Calculated properties

[rVV10] cinnabar (HgS), +0.8% biaxial strain in the (11-20) plane: strain energy per atom = 0.502 meV per atom, average of the two in-plane principal stresses (tension taken as positive) = 0.397 GPa
[GGA-PBEsol] Hf3TaCN3 (P3m1): ρ(300 K) = 34.0 micro-ohm cm
[r2SCAN+SOC] LiScAlBiO6 (R3), -1.5% uniaxial strain along [1-100]: average volume per atom = 10.9 A^3/atom
[rVV10] 2H-NbSe₂, +4.5% shear strain between [1-100] and [0001]: density of electronic states g(E) within roughly 0.2 eV on either side of the Fermi level = 1.008 states/eV per atom, strain energy per atom = 0.617 meV per atom, τ = 0.155 GPa
[GGA-PBEsol] Cu₂AlGaSe₂Te₂ (No. 5): effective mass of electrons = 0.06 m0
[GGA-PBEsol] Ni₄SnSiO₈ (No. 216), at 4 GPa: average volume per atom = 9.9 A^3/atom
[PET-OMAD-S (machine-learned potential)] Ba2SH2 (P-3m1): E_form = -1.14 eV atom⁻¹
[r2SCAN meta-GGA] Hf₄AuSiC₂ (No. 187), on the lattice of Ta4AuSiC2: density of electronic states g(E) within roughly 0.2 eV on either side of the Fermi level = 0.392 states/eV per atom